DFT results

Task: estimate the BEEF-vdW result for Fe<sub>3</sub>Al<sub>2</sub>Si [P-3m1, #164] (remark: doubtful: the run may have ended in a false, metastable or unconverged electronic or spin state).
Answer: mean density of states in a window of roughly ±0.4 eV centred on E<sub>F</sub> 0.999 states/eV per atom and largest on-site spin moment 0.001 μ_B

Q: What does MS-PBEl give for the (110) surface of Pt5Ag [P4/mmm] (7.8 Å film) (remark: doubtful)?
A: The mean density of states in a window of roughly ±0.2 eV centred on E<sub>F</sub> is 1.419 states/eV per atom.

Task: estimate the HSEsol result for Mg<sub>2</sub>TaN<sub>3</sub> [C2/c, #15].
Answer: CBM effective mass 0.57 m0

Task: estimate the OFR2 result for TiHf<sub>8</sub> [P6/mmm, #191].
Answer: mean density of states in a window of roughly ±0.4 eV centred on E<sub>F</sub> 0.947 states/eV per atom

Q: What does HSE06 give for a Fe dopant on a Mo site in Mo<sub>2</sub>ReSnS<sub>8</sub> [Imm2, #44] (1 out of 4)?
A: The mean density of states in a window of roughly ±0.4 eV centred on E<sub>F</sub> is 0.111 states/eV per atom.

Q: What does LDA give for a neutral Sb vacancy (next to 5 S and 1 Se) in Sb4S3Se3 [P21/m] (40-atom cell, from the pure elements) (remark: doubtful: it includes the strain energy of another functional's geometry)?
A: The formation energy is 3.24 eV.

Q: What does PBEsol give for the (010) HfTa<sub>5</sub>Mn<sub>6</sub> surface [Cmmm, #65] (19.4 Å thick film)?
A: The mean density of states in a window of roughly ±0.2 eV centred on E<sub>F</sub> is 0.631 states/eV per atom, the spin polarisation near the Fermi level is -10.23 % and the largest on-site spin moment is 1.521 μ_B.

Q: What does r²SCAN give for Ti<sub>5</sub>Mo<sub>2</sub>C<sub>7</sub> [R-3m, #166]?
A: The ΔH<sub>f</sub> is -0.75 eV per atom.

Q: What does HSE06 give for the (001) LaIn<sub>3</sub>Bi<sub>2</sub> surface [C2/c, #15] (4.6 Å thick film)?
A: The calculated lowest direct bandgap is 0.422 eV.

Q: What does r²SCAN give for a Hf dopant on a vanadium site in ScVO<sub>4</sub> [Cmcm, #63] (1 out of 6)?
A: The net spin magnetization integrated over the cell is 1 μ_B and the largest on-site spin moment is 0.320 μ_B.

Task: estimate the r²SCAN result for ScTiAg4 [P4/mmm].
Answer: length of lattice vector a 3.465 Å, lattice constant c 8.857 Å, crystal density 8.187 g/cm^3, nearest-neighbor distance averaged over all atoms 2.853 Å and separation of the closest pair of atoms 2.842 Å

Task: estimate the optB88-vdW result for a Ta dopant on a Sn site in 2H-SnS<sub>2</sub> (1 out of 9) (remark: doubtful).
Answer: net spin magnetization integrated over the cell 0.407 μ_B and largest on-site spin moment 0.148 μ_B

Task: estimate the r²SCAN result for Ni substituting for Ta in TaSi2 [P3212] (1 in 9).
Answer: ΔE<sub>sub</sub> 2.52 eV

Q: What does PBEsol give for the (110) Ag<sub>2</sub>HgGeS<sub>2</sub>Se<sub>2</sub> surface [Fmm2, #42] (14.4 Å thick film)?
A: The ionization energy is 5.87 eV.

Q: What does r²SCAN give for a neutral C interstitial in Fe4NiGa2 [R-3m] (28-atom cell)?
A: The mean density of states in a window of roughly ±0.4 eV centred on E<sub>F</sub> is 0.496 states/eV per atom, the spin polarisation near the Fermi level is -26.24 % and the largest on-site spin moment is 2.766 μ_B.

Q: What does r²SCAN+D3(BJ)-ATM give for a B dopant on a Si site in La<sub>2</sub>SiO<sub>5</sub> [P2<sub>1</sub>/c, #14] (1 out of 4)?
A: The ΔE<sub>sub</sub> is 4.03 eV.

Task: estimate the PBEsol result for HNiOCl [R3m].
Answer: volume 12.6 Å^3/atom

Q: What does PET-OMAD-S (machine-learned potential) give for neutral interstitial P in MoP [P6<sub>3</sub>/mmc, #194] (36-atom supercell at +1% equibiaxial strain parallel to (0001), P-rich growth conditions)?
A: The formation energy is 2.60 eV.

Task: estimate the r²SCAN result for the (110) RhPtGe surface [F-43m, #216] (4.1 Å thick film).
Answer: electron work function 5.13 eV

Task: estimate the r²SCAN50 result for RbCN<sub>4</sub>HO [P-1, #2].
Answer: calculated maximum gap around the Fermi energy 8.241 eV and calculated E<sub>LUMO</sub> − E<sub>HOMO</sub> 8.241 eV

Task: estimate the EV93 result for the (010) brannerite-type UTi<sub>2</sub>O<sub>6</sub> surface (5.6 Å thick film).
Answer: net magnetic moment μ 0.22 μB/atom

Task: estimate the r²SCAN+D3(BJ) result for a neutral S-on-Se antisite defect (site 2 of 6) in Sn<sub>3</sub>GeS<sub>2</sub>Se<sub>6</sub> [P3m1, #156] (36 atoms per supercell).
Answer: mean radial shift ⟨Δr⟩ of the defect's first neighbours (negative if inward) -0.030 Å and max. displacement of host atoms 0.030 Å

Task: estimate the r²SCAN+D3(BJ) result for a Br dopant on a S site (site 2 of 3) in PdNb<sub>2</sub>S<sub>6</sub> [C2/m, #12] (1 out of 18).
Answer: mean density of states in a window of roughly ±0.4 eV centred on E<sub>F</sub> 0.169 states/eV per atom

Task: estimate the r²SCAN+rVV10 result for the (110) TiRu<sub>2</sub>Al surface [P4/mmm, #123] (8.5 Å thick film).
Answer: electron work function 4.67 eV

Task: estimate the r²SCAN+D3(BJ) result for the (11-20) ScO surface [R-3m, #166] (13.1 Å thick film).
Answer: surface energy 1.43 J m-2

Task: estimate the r²SCAN+rVV10 result for a sheet of KC2N5H4O6 [P1] (2 layers) (remark: doubtful).
Answer: ionization energy 5.52 eV

Q: What does r²SCAN+rVV10 give for a free-standing 2D crystal of Ge<sub>4</sub>SSe<sub>3</sub> [P2<sub>1</sub>/m, #11] (3-layer)?
A: The ionization energy is 4.97 eV.

Q: What does HSE06 give for an As dopant on a Si site in Zr<sub>5</sub>Sn<sub>3</sub>Si [P6<sub>3</sub>/mcm, #193] (1 out of 4)?
A: The ΔE<sub>sub</sub> is -0.79 eV.

Task: estimate the r²SCAN+SOC result for the (10-10) Pd<sub>2</sub>Bi surface [P-62m, #189] (20.0 Å thick film).
Answer: calculated bandgap energy 0.00 eV
In the lab, bulk Pd2Bi (phase not stated) shows a band gap of 0 eV (a metal, no gap).

Task: estimate the HISS result for TiNb5Al2C4 [P3m1].
Answer: mean density of states in a window of roughly ±0.4 eV centred on E<sub>F</sub> 0.222 states/eV per atom

Task: estimate the r²SCAN result for the (110) Ti<sub>3</sub>Zn<sub>2</sub>Ga surface [P4/mmm, #123] (7.9 Å thick film).
Answer: surface energy 1.79 J m-2

Q: What does SevenNet-0 (machine-learned potential) give for CeTeF [P4/nmm, #129]?
A: The volume is 23.3 Å^3/atom.